DFT results

## CoRh6Pt2 (C2/m, #12)
r²SCAN results
minimum Co–Rh interatomic distance: 2.66 Å
minimum Rh–Pt interatomic distance: 2.66 Å
shortest Rh–Rh bond length: 2.66 Å

## RbB6 (Pm-3m, #221)
r²SCAN results
shortest B–B bond length: 1.71 Å
minimum Rb–B interatomic distance: 3.13 Å

## Tl2VI4Cl2 (C2/m, #12)
r²SCAN+U+rVV10 results
minimum V–Cl interatomic distance: 2.21 Å
minimum V–I interatomic distance: 2.78 Å
minimum Tl–I interatomic distance: 3.49 Å

## Li3RaP2 (C2/m)
r²SCAN results
shortest P–P bond length: 2.28 Å
minimum Li–P interatomic distance: 2.53 Å
shortest Li–Li bond length: 2.62 Å
minimum Ra–P interatomic distance: 3.28 Å

## Mn2PdAu9 (P4/mmm, #123)
r²SCAN results
minimum Mn–Au interatomic distance: 2.84 Å
shortest Au–Au bond length: 2.87 Å
minimum Pd–Au interatomic distance: 2.88 Å

## Mn8Si (Fmm2, #42)
r²SCAN results
minimum Mn–Si interatomic distance: 2.56 Å
shortest Mn–Mn bond length: 2.58 Å

## CaNiZn (P63/mmc, #194)
r²SCAN results
minimum Ni–Zn interatomic distance: 2.38 Å
minimum Ca–Ni interatomic distance: 3.10 Å

## FrRbAu2 (Amm2, #38)
r²SCAN results
shortest Au–Au bond length: 2.90 Å
minimum Rb–Au interatomic distance: 3.50 Å
minimum Fr–Au interatomic distance: 3.63 Å

## Na3Tl3IrO8 (R-3m, #166)
r²SCAN results
minimum Ir–O interatomic distance: 1.99 Å
minimum Tl–O interatomic distance: 2.30 Å
minimum Na–O interatomic distance: 2.42 Å

## Sc5CS4 (I4/mmm, #139)
r²SCAN results
minimum Sc–C interatomic distance: 2.18 Å
minimum Sc–S interatomic distance: 2.56 Å

## CaAg2Sn2 (C2/m, #12)
r²SCAN results
minimum Ag–Sn interatomic distance: 2.77 Å
shortest Sn–Sn bond length: 2.77 Å
minimum Ca–Sn interatomic distance: 3.48 Å

## Fr2LiNbS4 (P-1, #2)
r²SCAN+rVV10 results
minimum Nb–S interatomic distance: 2.26 Å
minimum Li–S interatomic distance: 2.43 Å
minimum Fr–S interatomic distance: 3.49 Å